Simulation summary

We ran BEEF-vdW on a neutral vacant Sr site (12-fold site) in InZnSr6 [C2/m, No. 12] (32-atom supercell, elemental reference states) (remark: doubtful: it includes the strain energy of another functional's geometry) and found that its defect formation energy is 1.0 eV.